Simulation summary

ZrHfO$_4$ in #7, platinum substitutional on hafnium (PtHf), net spin 1 μB at charge -5 and 0 μB at charge -6 | r2SCAN (remark: it has rearranged away from the named sites; one charge is never the lowest (negative U); an unsure charge correction; this method missed its lab check) | (5-/6-) defect level above the top of the valence band 3.39 eV | (5-/6-) defect level below the bottom of the conduction band 1.07 eV
t-ZrO$_2$, zinc substitutional on zirconium (ZnZr) | r2SCAN with HSE06 band edges (remark: the host's gap may be too narrow; the carriers probably lie mostly on the host's atoms) | (3+/0) defect level above the top of the valence band 0.95 eV | (3+/0) defect level below the bottom of the conduction band 4.76 eV | (0/2-) defect level above the top of the valence band 1.50 eV | (0/2-) defect level below the bottom of the conduction band 4.21 eV
monoclinic HfO2 in P21/c, interstitial Ru, in its lowest form at each charge | r2SCAN (remark: not checked against measurements) | (1+/0) defect level above the top of the valence band 3.07 eV | linear pressure coefficient of ε(+1/0) − E$_{VBM}$ 13 meV/GPa | linear pressure coefficient of E$_{CBM}$ − ε(+1/0) -8 meV/GPa
sinoite (Si$_2$ON$_2$), niobium substitutional on silicon (NbSi) | G0W0 from r2SCAN + r2SCAN relaxation energies (remark: less sure for a partly filled d or f shell; a charge may not be stable; an unsure finite-size correction; the carriers may be the host's own; the host's gap may be too narrow; not converged with the cell's size; not checked against measurements) | (2-/3-) defect level above the top of the valence band 7.10 eV
B-Ta2O5 in C2/c, Mo on Ta's site | r2SCAN with HSE06 band edges (remark: less sure for a partly filled d or f shell; the host's gap is unsure) | (1+/0) defect level above the top of the valence band 3.04 eV | (1+/0) defect level below the bottom of the conduction band 1.70 eV
vanadium on W's site beside C on S's site in free-standing monolayer 2H-WS2 | r2SCAN+rVV10 with spin–orbit coupling (remark: such values missed their lab check) | (1-/2-) defect level above the top of the valence band 2.20 eV | (1-/2-) defect level below the bottom of the conduction band -0.49 eV | absolute (-1/-2) transition level (vacuum level = 0) -3.53 eV
cubic Y2O3 in Ia-3, P on O's site | DD-RSH-CAM (remark: an unsure finite-size correction; the host's gap may be too wide; this method missed its lab check) | (5+/1+) defect level above the top of the valence band 3.65 eV | (5+/1+) defect level below the bottom of the conduction band 3.43 eV
wurtzite GaN in #186, ruthenium substitutional on gallium (RuGa), net spin 1 μB at charge 0 and 2 μB at charge -1, in a metastable form at charge -1 | DD-r2SCAN (remark: a lower electronic state was found) | (0/1-) defect level above the top of the valence band 3.19 eV | (0/1-) defect level below the bottom of the conduction band 0.50 eV
tetragonal perovskite TiBaO$_3$, magnesium substitutional on barium (MgBa) | r2SCAN with HSE06 band edges (remark: the perfect host is probably unstable at 0 K; the carriers may be the host's own; a charge may not be stable; the host's gap is unsure; the carriers probably lie mostly on the host's atoms) | (2+/0) defect level above the top of the valence band 0.56 eV | (2+/0) defect level below the bottom of the conduction band 2.74 eV
ferroelectric NbLiO$_3$, tungsten substitutional on lithium (WLi) | DD-RSH-CAM (remark: spin-orbit coupling matters here, and is left out; less sure for a partly filled d or f shell; a charge may not be stable) | (1+/0) defect level above the top of the valence band 4.95 eV | (1+/0) defect level below the bottom of the conduction band 1.34 eV | (0/1-) defect level above the top of the valence band 5.09 eV | (0/1-) defect level below the bottom of the conduction band 1.20 eV
MgO in #225, interstitial aluminum ($\mathrm{Al_{i}}$) | HSE06 + a hydrogenic model with r2SCAN's band mass (remark: a lower state may be missing; the host's gap may be too narrow; this method missed its lab check) | (1+/0) defect level above the top of the valence band 6.49 eV | (1+/0) defect level below the bottom of the conduction band 0.05 eV
zinc-blende SiGe in #216, pair made of a vacancy on the silicon sublattice and a carbon substitutional on silicon (VSi–CSi), an ordered alloy, net spin 1 μB at charge -1 and 0 μB at charge -2 | r2SCAN (remark: the spin is unsure; the same atoms are lower as another defect; this method missed its lab check) | (1-/2-) defect level above the top of the valence band 0.54 eV | (1-/2-) defect level below the bottom of the conduction band 0.23 eV
ferroelectric TaLiO$_3$, titanium substitutional on lithium (TiLi) | r2SCAN with HSE06 band edges (remark: less sure for a partly filled d or f shell; a charge may not be stable; the host's gap is unsure; this method missed its lab check) | (1+/0) defect level above the top of the valence band 4.87 eV | (1+/0) defect level below the bottom of the conduction band 0.57 eV | (0/1-) defect level above the top of the valence band 5.08 eV | (0/1-) defect level below the bottom of the conduction band 0.36 eV
TiZrPb$_2$O$_6$ in #160, copper substitutional on titanium (CuTi) | r2SCAN with HSE06 band edges (remark: less sure for a partly filled d or f shell; the host's gap is unsure; this method missed its lab check) | (1-/2-) defect level above the top of the valence band 1.48 eV | (1-/2-) defect level below the bottom of the conduction band 2.40 eV | (2-/3-) defect level above the top of the valence band 2.55 eV | (2-/3-) defect level below the bottom of the conduction band 1.33 eV
zinc-blende InAs in #216, tellurium substitutional on arsenic (TeAs) | DD-RSH-CAM + a hydrogenic model with r2SCAN's band mass (remark: spin-orbit coupling matters here, and is left out; this method missed its lab check) | (1+/0) defect level above the top of the valence band 0.53 eV | (1+/0) defect level below the bottom of the conduction band 0.00 eV
Mn_Hf in free-standing monolayer 1T-HfS$_2$ | rev-vdW-DF2 (remark: one charge is never the lowest in HSE06 (negative U); such values missed their lab check) | (2+/1+) defect level above the top of the valence band 0.21 eV | (2+/1+) defect level below the bottom of the conduction band 1.01 eV | absolute (+2/+1) transition level (vacuum level = 0) -6.31 eV | (1+/0) defect level above the top of the valence band -1.49 eV | (1+/0) defect level below the bottom of the conduction band 2.71 eV | absolute (+1/0) transition level (vacuum level = 0) -8.01 eV